optB88-vdW predicts that SnGe2As3 (space group Cm) has an E_mix (ref. GeAs and SnAs, both C2/m) of 14.15 meV atom⁻¹.